Calculated properties

When Al3Au2CuZr3 (#189) is calculated with DFT (r2SCAN), the interband imaginary permittivity ε″ at 3 eV is 12 and the interband imaginary permittivity ε″ at 5 eV is 11.

When RuP (#62) is calculated with DFT (r2SCAN), the compression modulus is 207 GPa.

When the Mössbauer hyperfine parameters of 193Ir in Ir2La6Se3S (#12) is calculated with r2SCAN+rVV10, the Ir isomer shift δ (vs. Ir metal) is 3.86 mm/s.

When Au2CuAl (C2/m) is calculated with DFT (r2SCAN), the EFG tensor eigenvalue V_zz for Cu is -1.02 ×10²¹ V/m², the electric field gradient asymmetry η at the copper nucleus is 0.27, the Cu quadrupolar coupling constant C_Q (absolute value) is 5.42 MHz, the frequency of the uppermost Cu NQR line is 2.74 MHz, the EFG tensor eigenvalue V_zz for Al is -0.51 ×10²¹ V/m² and the electric field gradient asymmetry η at the aluminum nucleus is 0.51.

We ran r2SCAN+U+rVV10 on Bi2MnBr8 (C2/m) and found that its saturation magnetisation μ_0M_s is 0.18 T.

We ran DFT (r2SCAN) on Gd3Ba3NaSi6O20 (#40) and found that its largest local spin moment inside an integration sphere is 6.86 μB, its mean spin-splitting energy over the uppermost 1 eV of the occupied bands is 0.004 eV and its mean spin-splitting energy over the first 1 eV of the unoccupied bands is 0.00 eV.

When PtNi4 (#87) is calculated with DFT (r2SCAN), the DOS at E_F with SOC is 1.15 per eV per atom and the cohesive energy E_c including the spin-orbit interaction is 4.75 eV atom⁻¹.

We ran r2SCAN+rVV10 shifted to the HSE06 gap on LiTl2NpSe4 (P2/m) and found that its RI at 589 nm (30° from the c axis) is 2.77, its refractive index along the b axis at 589 nm is 2.89 and its refractive index at 589 nm in a direction 46° from the a axis is 3.11.

When Ni5Ti4Mg (#123) is calculated with DFT (r2SCAN), the interband imaginary permittivity ε″ at 3 eV is 20 and the interband imaginary permittivity ε″ at 5 eV is 8.1.

When Ba3MgRh2O9 (P63/mmc) is calculated with hybrid DFT (HSE06), the largest sphere-integrated Rh moment magnitude is 0.89 μB and the largest sphere-integrated O moment magnitude is 0.25 μB.

We ran DFT (r2SCAN) on IrRhY2 (#123) and found that its CIELAB lightness L* is 75, its CIELAB red-green coordinate a* is 7, its CIELAB yellow-blue coordinate b* is 19 and its C* is 21.

When C32H24Br4N8O10Zn (P-1) is calculated with r2SCAN+rVV10, the per-atom electron population of the occupied N(2p) states is 3.4, the occupied N 2p band center relative to the valence band maximum is -3.90 eV, the per-atom electron population of the occupied H(1s) states is 0.6, the occupied H 1s band center relative to the valence band maximum is -6.20 eV, the per-atom electron population of the occupied Br(4p) states is 5.0 and the occupied Br 4p band center relative to the valence band maximum is -2.37 eV.

When InAu6Zr (#25) is calculated with DFT (r2SCAN), the In quadrupolar coupling constant C_Q (absolute value) is 10.2 MHz and the frequency of the uppermost In NQR line is 1.69 MHz.

When TcPaSiH2 (#63) is calculated with DFT (r2SCAN), the EFG tensor eigenvalue V_zz for Tc is -4.86 ×10²¹ V/m², the electric field gradient asymmetry η at the technetium nucleus is 0.14, the Tc quadrupolar coupling constant C_Q (absolute value) is 15.2 MHz, the frequency of the uppermost Tc NQR line is 2.52 MHz, the EFG tensor eigenvalue V_zz for Si is 2.77 ×10²¹ V/m² and the electric field gradient asymmetry η at the silicon nucleus is 0.39.

When AgPd3K2 (#166) is calculated with DFT (r2SCAN), the mean Bader effective charge Q_B of K is 0.72 e, the mean Bader effective charge Q_B of Pd is -0.43 e and the mean Bader effective charge Q_B of Ag is -0.14 e.

When TiNiIrPt (Pmmm) is calculated with DFT (r2SCAN), the logarithmic volume derivative of the magnetic moment is 1.97 and the hydrostatic bulk modulus is 257 GPa.